- θ-CuAl2 symmetric tilt grain boundary (112)[1-10] with substitutional Ta on Cu sites, 1.21 at/nm² of solute: LAK + Landauer transport (remark: the same calculation in r2SCAN missed its lab check on pure metals' clean boundaries; may include another fault beside the boundary; a lower structure may exist; may not be converged) additional specific resistance due to the solute 0.287 fΩ m², RA product 0.900 fΩ m², average electron reflection coefficient 46.7 %, conductance per area from the Landauer formula 0.5192 ×10¹⁵ S/m²
- W_Sc at the Σ11 (113)[1-10] STGB in L1₂ Al3Sc, 0.9 at/nm² of solute: LAK + Landauer transport (remark: the same calculation in r2SCAN missed its lab check on pure metals' clean boundaries; may not be converged) additional specific resistance due to the solute 0.010 fΩ m², RA product 1.79 fΩ m², average electron reflection coefficient 50.5 %, conductance per area from the Landauer formula 0.2826 ×10¹⁵ S/m²
- Ru at the fcc Cu Σ27 (115) symmetric tilt boundary about [1-10], substituted for Cu, areal solute concentration 1.0 atoms/nm²: PBEsol + Landauer transport (remark: the same calculation in r2SCAN missed its lab check on pure metals' clean boundaries; may depend on the cell's size; may not be converged; the boundary changed form in its last relaxation) additional specific resistance due to the solute 0.147 fΩ m², RA product 0.269 fΩ m², average electron reflection coefficient 23.3 %, conductance per area from the Landauer formula 0.8683 ×10¹⁵ S/m²
- Zn at the Σ5 symmetric tilt GB in bcc Mo with boundary plane (310) and tilt axis [001], substituted for Mo, areal solute concentration 6.37 atoms/nm²: PBEsol + Landauer transport (remark: the same calculation in r2SCAN missed its lab check on pure metals' clean boundaries; the solute changed the boundary's structure; may not be converged) additional specific resistance due to the solute 0.589 fΩ m², RA product 1.23 fΩ m², average electron reflection coefficient 60.8 %, conductance per area from the Landauer formula 0.4958 ×10¹⁵ S/m²
- H at the Σ5 symmetric tilt GB in bcc W with boundary plane (310) and tilt axis [001], interstitial occupancy, solute areal density of 6.3×10¹⁴ cm⁻²: PBEsol + SOC + Landauer transport (remark: the same calculation in r2SCAN missed its lab check on pure metals' clean boundaries; the functionals differ widely on the added resistance; may not be converged) additional specific resistance due to the solute 0.050 fΩ m², RA product 1.29 fΩ m², average electron reflection coefficient 51.0 %, conductance per area from the Landauer formula 0.3947 ×10¹⁵ S/m²
- Mo substituting for Ni at the Σ9 (221)[1-10] symmetric tilt grain boundary in CsCl-type NiAl, 1.35 solute atoms per nm²: LAK + Landauer transport (remark: the same calculation in r2SCAN missed its lab check on pure metals' clean boundaries; a lower structure may exist; may not be converged) additional specific resistance due to the solute 0.12 fΩ m², RA product 1.30 fΩ m², average electron reflection coefficient 57.9 %, conductance per area from the Landauer formula 0.4451 ×10¹⁵ S/m²
- B at the symmetric Σ9 (114)[1-10] tilt GB in Ir (fcc), interstitial occupancy, solute areal density of 3.19×10¹⁴ cm⁻²: r2SCAN + Landauer transport (remark: this method missed its lab check on pure metals' clean boundaries; a lower structure may exist; may not be converged) additional specific resistance due to the solute -0.018 fΩ m², RA product 0.532 fΩ m², average electron reflection coefficient 52.2 %, conductance per area from the Landauer formula 0.9805 ×10¹⁵ S/m²
- substitutional Co on the Si sublattice at the Σ9 (221)[1-10] symmetric tilt boundary in fluorite CoSi2, 0.79 at/nm² of solute: PBEsol + Landauer transport (remark: the same calculation in r2SCAN missed its lab check on pure metals' clean boundaries; a lower, rearranged form isn't counted; what a magnetic solute adds depends strongly on the functional; the functionals differ on the solute's moment; may not be converged; its magnetic state is unsure) additional specific resistance due to the solute 0.9 fΩ m², RA product 2.79 fΩ m², average electron reflection coefficient 69.6 %, conductance per area from the Landauer formula 0.2493 ×10¹⁵ S/m²